Relaxed structures from a DFT study of N on O's site near the interface of Al2O3 on GaN(0001)

They can include metastable forms and reference structures, such as a clean host or a free molecule. Learned potentials proposed many of the starting structures, and made any amorphous part.

A periodic cell (Al104Ga150H8N151O157, charge -1), relaxed in HSE06:
570
Lattice="11.037 11.47 0 -11.92 11.47 0 -0.3313 -0.3754 23.6772" pbc="T T T"
N -3.621 5.503 0.046
N 0.797 10.096 0.033
N -4.058 16.965 0.048
N 0.345 21.555 0.044
N 2.518 3.996 0.091
N -0.529 4.793 0.115
N -3.183 13.925 0.117
N 8.298 13.931 0.12
N 2.088 15.483 0.071
N -0.965 16.253 0.124
N 0.329 1.687 0.201
N 4.751 6.266 0.158
N 1.685 7.063 0.248
N -4.516 8.555 0.153
N 6.96 8.557 0.159
N -7.578 9.363 0.185
N 3.906 9.371 0.191
N -5.385 11.64 0.234
N 6.098 11.647 0.244
N -0.102 13.163 0.194
N 4.304 17.74 0.185
N -1.429 7.837 0.271
N -2.319 10.891 0.272
N 9.147 10.891 0.289
N 1.238 18.535 0.263
N -1.882 19.302 0.304
Ga -8.939 10.622 0.744
Ga 2.546 10.634 0.74
Ga -6.77 12.95 0.672
Ga 4.721 12.961 0.68
Ga -9.768 13.657 0.71
Ga 1.721 13.673 0.696
Ga -4.572 15.206 0.674
Ga 6.914 15.214 0.679
Ga -7.613 15.94 0.743
Ga -1.005 3.017 0.77
Ga 1.218 5.243 0.795
Ga -1.903 6.011 0.793
Ga -4.924 6.753 0.776
Ga 3.484 7.573 0.808
Ga 0.343 8.361 0.821
Ga -5.815 9.826 0.824
Ga 5.669 9.833 0.833
Ga -0.51 11.342 0.793
Ga -3.622 12.196 0.845
Ga -1.446 14.479 0.769
Ga 3.87 15.941 0.755
Ga 0.784 16.712 0.799
Ga -2.343 17.471 0.804
Ga -5.367 18.221 0.77
Ga 3.035 19.047 0.825
Ga -0.106 19.827 0.84
Ga -0.962 22.806 0.802
Ga -2.79 9.083 0.87
Ga 8.68 9.087 0.892
Ga 7.858 12.207 0.861
N 2.105 2.199 2.679
N -0.982 2.975 2.725
N 4.301 4.49 2.708
N 1.221 5.263 2.739
N -1.87 6.018 2.747
N -4.95 6.788 2.736
N 6.527 6.789 2.731
N 3.435 7.564 2.748
N -8.945 10.621 2.712
N 2.54 10.627 2.705
N -0.526 11.378 2.734
N 10.946 11.375 2.747
N -6.742 12.911 2.664
N 4.744 12.916 2.673
N 1.673 13.677 2.671
N -1.42 14.445 2.72
N -4.53 15.199 2.674
N 6.954 15.201 2.684
N 3.864 15.962 2.72
N 0.785 16.735 2.744
N 0.351 8.334 2.758
N -2.757 9.092 2.795
N 8.717 9.094 2.816
N -5.835 9.854 2.761
N 5.646 9.858 2.768
N -3.635 12.161 2.772
N 7.843 12.165 2.789
N -2.311 17.486 2.755
N 2.992 19.035 2.762
N -0.093 19.802 2.776
Ga -8.495 12.405 3.344
Ga 2.991 12.41 3.344
Ga -6.287 14.685 3.328
Ga 5.198 14.688 3.341
Ga 0.346 1.699 3.366
Ga 2.543 3.976 3.356
Ga -0.543 4.752 3.386
Ga -3.639 5.501 3.363
Ga 4.758 6.272 3.353
Ga 1.669 7.044 3.383
Ga -1.423 7.804 3.382
Ga -4.523 8.57 3.399
Ga 6.95 8.569 3.41
Ga -7.615 9.359 3.374
Ga 3.866 9.358 3.368
Ga 0.795 10.114 3.392
Ga -2.301 10.883 3.386
Ga 9.173 10.887 3.41
Ga -5.417 11.656 3.362
Ga 6.064 11.657 3.378
Ga -0.087 13.171 3.352
Ga -3.197 13.955 3.362
Ga 8.282 13.957 3.382
Ga 2.107 15.449 3.363
Ga -0.98 16.222 3.384
Ga -4.085 16.969 3.358
Ga 4.319 17.746 3.361
Ga 1.227 18.515 3.396
Ga -1.868 19.274 3.393
Ga 0.348 21.584 3.408
N 0.339 1.691 5.325
N 2.533 3.978 5.313
N -0.546 4.743 5.339
N -3.634 5.513 5.317
N 4.753 6.283 5.305
N 1.656 7.038 5.33
N -1.423 7.803 5.331
N -4.515 8.586 5.34
N -7.619 9.358 5.324
N 3.864 9.353 5.318
N 0.783 10.106 5.334
N -2.296 10.878 5.332
N 6.071 11.648 5.328
N -5.407 11.651 5.311
N -8.505 12.406 5.303
N 2.983 12.405 5.305
N -0.093 13.165 5.31
N -3.182 13.94 5.317
N 8.292 13.936 5.342
N -6.283 14.69 5.289
N 5.2 14.692 5.304
N 2.098 15.454 5.323
N -0.979 16.221 5.336
N -4.077 16.984 5.31
N 4.315 17.76 5.316
N 1.218 18.513 5.344
N -1.865 19.278 5.343
N 6.957 8.585 5.353
N 9.175 10.882 5.36
N 0.334 21.577 5.352
Ga 4.306 4.492 5.923
Ga 6.521 6.79 5.949
Ga 3.425 7.562 5.94
Ga -3.632 12.149 5.946
Ga -6.742 12.914 5.945
Ga -4.521 15.203 5.945
Ga 3.874 15.97 5.933
Ga -0.096 -0.083 6.005
Ga 2.095 2.2 5.981
Ga -0.975 2.961 5.994
Ga 1.217 5.254 5.98
Ga -1.871 6.021 5.97
Ga -4.949 6.795 5.953
Ga 0.338 8.321 5.973
Ga -2.737 9.09 5.967
Ga 8.735 9.089 5.979
Ga -5.847 9.866 5.951
Ga 5.625 9.867 5.972
Ga -8.941 10.631 5.978
Ga 2.544 10.625 5.971
Ga -0.532 11.385 5.976
Ga 7.835 12.149 5.984
Ga 4.743 12.916 5.961
Ga 1.663 13.67 5.972
Ga -1.413 14.435 5.967
Ga 6.962 15.208 5.968
Ga 0.78 16.73 5.987
Ga -2.315 17.492 5.962
Ga 2.988 19.037 5.954
Ga -0.103 19.79 5.989
N 2.083 2.198 7.943
N -4.07 3.739 7.92
N 4.302 4.495 7.865
N 1.204 5.249 7.941
N -1.876 6.015 7.921
N -4.938 6.815 7.896
N 6.529 6.805 7.892
N -8.055 7.577 7.902
N 3.415 7.561 7.879
N 0.334 8.319 7.919
N -2.721 9.091 7.914
N 8.749 9.085 7.928
N -5.85 9.876 7.894
N 5.616 9.876 7.923
N -8.956 10.635 7.925
N 2.534 10.622 7.917
N -0.521 11.379 7.926
N -3.623 12.138 7.893
N 7.829 12.134 7.942
N -6.756 12.912 7.89
N 4.733 12.917 7.911
N 1.659 13.67 7.933
N -1.403 14.429 7.924
N -4.514 15.202 7.894
N 3.875 15.984 7.878
N -2.32 17.489 7.911
N -0.103 19.781 7.942
N -0.088 -0.095 7.963
N -0.967 2.946 7.956
N 0.773 16.731 7.957
Ga -6.708 6.307 8.495
Ga 4.748 6.287 8.478
Ga 1.659 7.049 8.547
Ga -4.504 8.618 8.519
Ga 6.961 8.606 8.521
Ga -7.62 9.373 8.534
Ga -5.403 11.667 8.527
Ga -3.181 13.918 8.52
Ga -6.294 14.693 8.499
Ga 5.188 14.701 8.523
Ga 2.131 15.452 8.539
Ga -4.085 16.991 8.547
Ga -2.746 2.449 8.562
Ga 2.555 3.98 8.552
Ga -0.576 4.745 8.595
Ga -3.641 5.532 8.574
Ga -1.42 7.788 8.577
Ga 3.845 9.336 8.553
Ga -10.696 10.082 8.614
Ga 0.784 10.09 8.592
Ga -2.284 10.877 8.566
Ga 9.178 10.873 8.585
Ga 6.048 11.66 8.599
Ga -8.511 12.408 8.595
Ga 2.98 12.391 8.583
Ga -0.098 13.141 8.604
Ga -1.019 16.222 8.574
Ga 1.233 18.527 8.573
Ga -1.865 19.256 8.581
Ga 0.344 1.668 8.657
N -6.694 6.338 10.417
N 4.76 6.29 10.389
N -4.493 8.68 10.449
N -6.287 14.698 10.428
N -2.742 2.446 10.499
N 2.583 3.986 10.509
N -3.674 5.54 10.536
N 1.649 7.029 10.487
N -1.423 7.759 10.527
N 6.967 8.642 10.454
N 3.823 9.319 10.487
N -7.635 9.401 10.468
N 0.795 10.048 10.546
N -2.252 10.887 10.511
N 9.192 10.871 10.53
N -5.408 11.715 10.46
N 2.954 12.382 10.539
N -3.164 13.921 10.453
N 5.18 14.719 10.454
N 2.164 15.454 10.498
N -4.112 16.99 10.51
N -1.864 19.223 10.532
N -0.608 4.739 10.569
N -10.686 10.016 10.575
N 6.001 11.696 10.57
N -8.535 12.417 10.558
N -0.103 13.118 10.588
N -1.048 16.228 10.551
N 1.257 18.503 10.555
N 0.343 1.627 10.666
Ga 1.209 5.236 11.032
Ga 6.474 6.837 11.039
Ga -4.518 15.171 11.023
Ga 0.783 16.69 11.002
Ga -4.089 3.722 11.059
Ga 4.372 4.54 11.071
Ga -4.967 6.893 11.106
Ga 3.442 7.509 11.139
Ga -7.988 7.613 11.072
Ga -2.704 9.116 11.097
Ga 8.747 9.092 11.092
Ga -5.851 9.942 11.06
Ga 5.589 9.867 11.095
Ga -6.752 12.949 11.127
Ga -1.436 14.409 11.121
Ga 3.939 16.046 11.079
Ga -1.003 2.933 11.186
Ga 0.332 8.268 11.193
Ga -8.955 10.627 11.215
Ga 2.536 10.587 11.207
Ga -3.627 12.14 11.156
Ga 7.819 12.131 11.187
Ga 4.661 13.007 11.216
Ga 1.672 13.68 11.154
Ga -0.115 19.701 11.241
Ga 2.11 2.247 11.264
Ga -1.94 6.028 11.288
Ga -12.013 11.251 11.29
Ga -0.506 11.291 11.284
Ga -2.402 17.498 11.275
H -3.574 12.093 12.696
H 7.874 12.069 12.725
O 6.422 7.284 12.817
O -4.518 14.759 12.844
O 0.673 16.478 12.832
O 1.152 5.265 12.876
O -4.89 7.482 12.853
O -7.58 7.6 12.866
O -2.351 8.976 12.922
O 5.21 9.786 12.896
O -6.188 10.129 12.853
O 6.859 14.813 12.875
O -7.054 16.055 12.89
O 4.382 16.34 12.911
O -2.947 20.359 12.92
N 3.466 7.196 12.987
O -6.961 13.169 12.97
O 4.2 13.567 12.98
O 1.399 13.872 12.986
O 1.884 2.667 13.085
O -1.068 3.087 13.094
O -2.458 6.161 13.125
O 0.397 8.039 13.101
O -0.233 10.801 13.093
O 2.569 10.829 13.092
O -8.997 10.89 13.096
O -1.469 14.476 13.066
O -2.954 17.601 13.134
O -0.262 19.268 13.123
O -0.772 22.084 13.074
Al 1.695 6.865 13.544
Al -3.946 19.093 13.625
Al -3.313 7.709 13.693
Al -6.183 14.643 13.653
Al 5.02 8.128 13.795
Al -6.205 8.546 13.807
Al 5.174 14.858 13.764
Al 0.147 15.013 13.765
Al -2.737 2.913 13.88
Al 0.489 3.872 13.888
Al -7.335 11.171 13.92
Al -3.104 14.377 13.87
Al 3.64 17.642 13.888
Al 0.411 17.838 13.922
Al -0.842 9.247 14.039
Al 4.143 10.728 13.983
Al 4.008 5.667 14.109
Al -1.441 20.562 14.077
Al -10.442 10.983 14.251
Al 1.152 11.211 14.303
Al 2.566 13.855 14.357
Al -9.152 13.963 14.625
O 8.23 12.803 14.734
O 2.022 17.697 14.703
O 6.915 8.548 14.848
O -3.213 12.838 14.769
O -0.712 16.746 14.847
O -0.364 5.091 14.93
Al -2.082 5.734 14.881
O -4.492 8.711 14.859
O -7.254 9.581 14.935
O 5.096 11.863 14.94
Al -2.569 17.233 14.907
O 2.397 6.078 14.998
O 4.143 9.28 15.021
O 3.705 15.133 14.981
O -7.917 15.306 15.023
O 5.086 6.7 15.07
O -6.429 6.999 15.076
O -1.826 7.631 15.102
O -6.251 11.932 15.091
O -2.27 19.092 15.121
O 0.462 0.689 15.178
O -2.608 4.049 15.158
O 0.753 9.698 15.241
O 9.399 10.211 15.181
O -1.976 10.289 15.217
O 2.632 12.234 15.19
O -8.683 12.33 15.176
O 0.014 12.297 15.215
O 6.178 14.424 15.231
O -5.313 14.47 15.234
O -2.96 15.516 15.156
O 0.219 20.962 15.207
Al 9.71 11.925 15.343
O 1.028 14.616 15.284
O 1.3 3.124 15.441
Al -1.725 12.016 15.408
Al 6.57 12.621 15.541
Al -4.811 12.678 15.64
O -4.006 5.983 15.655
O -4.36 17.43 15.691
Al 7.91 9.604 15.891
Al -3.454 9.68 15.946
Al 6.456 7.287 16.122
Al -4.964 7.398 16.113
Al -4.042 4.246 16.279
Al -4.459 15.714 16.28
Al 2.08 18.026 16.435
O 7.246 11.076 16.508
Al 4.052 12.289 16.461
Al -7.327 12.361 16.51
Al 0.603 1.915 16.641
Al -7.37 9.251 16.615
O -4.111 11.144 16.605
Al 0.266 13.553 16.613
Al -0.525 16.685 16.639
Al -0.248 4.979 16.669
Al 2.26 6.416 16.688
Al 3.982 9.082 16.722
Al 3.878 15.437 16.71
O -1.147 1.369 16.826
O -8.792 8.252 16.814
O -1.543 13.057 16.825
Al -7.574 15.504 16.776
O 0.355 18.204 16.768
O 2.458 8.171 16.93
Al 0.963 9.219 16.911
Al 0.497 20.33 16.85
O -1.826 5.813 16.979
Al -1.85 7.597 17.018
O -2.14 17.33 16.995
Al -2.365 19.102 17.023
O -3.477 8.316 17.082
O 7.916 8.286 17.092
O 5.683 12.855 17.156
O 0.653 6.301 17.259
O -5.689 12.96 17.254
O 3.383 13.836 17.27
O -8.058 13.878 17.273
O 5.266 7.987 17.357
O -6.116 8.15 17.351
O -0.7 8.909 17.428
O 3.948 10.726 17.433
O -5.983 16.029 17.401
O 5.453 15.989 17.362
O 2.755 16.707 17.384
O -1.204 20.362 17.447
O 3.238 5.22 17.549
O -7.459 10.81 17.486
O -0.256 15.177 17.483
O -0.127 3.464 17.561
O -2.996 3.788 17.771
O -3.397 15.319 17.76
Al -1.883 2.451 18.001
Al 6.713 11.817 18.03
Al -2.394 13.937 18.047
Al -4.741 11.836 18.109
O -10.374 12.833 18.095
O 1.078 12.932 18.152
O -9.96 9.778 18.442
O 1.568 9.921 18.491
Al -2.443 5.339 18.694
O 8.058 12.634 18.716
Al -2.849 16.844 18.713
O -3.402 12.667 18.795
Al -8.669 13.77 18.932
O -1.771 7.237 19.002
Al -6.411 7.711 19.042
Al 2.871 13.806 18.958
O -2.254 18.686 19.046
Al 5.063 7.665 19.089
Al -1.204 9.298 19.115
Al -1.651 20.783 19.121
O 5.902 10.793 19.219
Al -10.384 11.394 19.167
Al 1.094 11.498 19.223
Al -6.027 16.107 19.236
Al 5.439 16.119 19.175
Al 4.083 10.663 19.337
O -5.55 10.8 19.275
O -0.622 11.037 19.297
Al -0.092 14.972 19.35
O -1.076 22.492 19.306
Al 0.27 3.451 19.422
O 2.096 3.645 19.377
Al 2.938 5.286 19.438
O -6.837 6.036 19.382
O 3.746 8.824 19.406
O -2.781 10.133 19.385
O 8.68 10.119 19.397
Al -7.372 10.664 19.369
O 1.735 15.172 19.387
Al 2.485 16.825 19.365
O 1.198 18.121 19.431
O -0.937 2.166 19.532
O -0.814 4.936 19.492
O 4.664 6.012 19.516
O -7.736 8.829 19.453
O -1.333 13.709 19.469
O -1.209 16.438 19.466
O 1.731 6.645 19.567
Al 1.947 8.457 19.649
O -8.537 12.062 19.602
O 2.966 12.094 19.601
O -3.963 5.206 19.706
Al -0.166 6.651 19.747
Al -2.026 11.996 19.697
Al 9.401 11.96 19.68
O -7.144 14.753 19.684
O 4.379 14.752 19.674
O -4.373 16.66 19.726
Al 1.489 19.922 19.653
O -4.992 8.099 19.947
O 6.489 8.107 19.947
Al -4.35 9.678 19.872
Al 7.099 9.7 19.875
Al -0.667 18.149 19.851
O 0.132 8.508 20.05
O -0.35 19.974 20.111
O -10.338 11.157 21.127
O 1.135 11.228 21.143
O 0.521 3.61 21.335
O 3.057 5.088 21.336
O -7.5 10.626 21.336
O 3.981 10.634 21.317
O 0.105 15.105 21.305
O 2.602 16.645 21.304
O -2.578 12.116 21.421
O 8.856 12.097 21.418
O -5.194 13.56 21.351
O 6.289 13.573 21.362
O -0.675 6.332 21.534
O -9.447 8.632 21.477
O 2.042 8.696 21.468
O -6.103 16.227 21.545
O 5.353 16.258 21.547
O -2.529 3.866 21.595
Al -3.886 5.133 21.65
O -4.222 9.751 21.641
O 7.218 9.766 21.646
O -8.521 13.733 21.574
O 2.978 13.771 21.563
Al -6.696 14.404 21.557
Al 4.8 14.427 21.554
O -2.955 15.319 21.595
O -1.152 17.786 21.582
O -3.453 6.921 21.725
O -1.431 9.27 21.729
Al -8.769 11.914 21.673
Al 2.734 11.943 21.675
Al -4.314 16.595 21.663
O -3.914 18.391 21.741
O -6.646 7.645 21.758
O 4.822 7.654 21.753
Al 0.484 9.614 21.757
Al 1.805 15.133 21.846
O -1.909 20.731 21.768
Al 0.025 21.05 21.77
Al 2.224 3.611 21.878
Al -0.88 4.541 21.896
Al -4.845 8.066 21.892
Al 6.623 8.075 21.896
Al -3.582 13.605 21.91
Al 7.903 13.611 21.908
Al -1.309 15.981 21.913
Al 4.487 5.893 21.963
Al -7.82 9.002 22.001
Al 3.665 9.023 22.014
Al 4.034 17.377 22.004
Al -1.834 7.525 22.115
Al -2.7 10.478 22.129
Al 8.749 10.477 22.145
Al -2.308 18.997 22.156
H -0.024 1.293 22.859
H 1.343 6.708 22.907
H -5.685 11.234 22.892
H 5.806 11.242 22.903
H -0.454 12.769 22.853
H 0.906 18.191 22.922
N -8.838 11.974 23.658
N 2.657 11.989 23.654
N -6.666 14.331 23.657
N 4.82 14.342 23.666
